First-principles data

Q: What does PBEsol give for TiHfSi₂ in C2?
A: The calculated bandgap energy is 0.00 eV.

Q: What does WC give for the (111) surface of L12 TaRh3 in Pm-3m (17.8 Å film)?
A: The calculated bandgap energy is 0.00 eV.

Q: What does r²SCAN give for black orthorhombic PbCsI₃ (001) (8.8 Å film)?
A: The calculated bandgap energy is 3.05 eV.

Q: What does HSE06 give for AuO (001) in C2/c (7.7 Å film)?
A: The calculated bandgap energy is 0.00 eV.

Q: What does r²SCAN+SOC give for MoZr₅ (101) in P4/mmm (6.4 Å film)?
A: The calculated bandgap energy is 0.00 eV.

Q: What does PBEsol give for a (100) surface slab of NiFeCaAs₂ (about 8 Å thick) (remark: not the ground state)?
A: The calculated bandgap energy is 0.00 eV.

Task: estimate the HSE12s result for PtIr₂ (010) in Cmcm (11.6 Å film).
Answer: calculated bandgap energy 0.00 eV

Q: What does HSE06 give for the (001) surface of CrAg8 in I4/mmm (4.1 Å film)?
A: The calculated bandgap energy is 0.00 eV.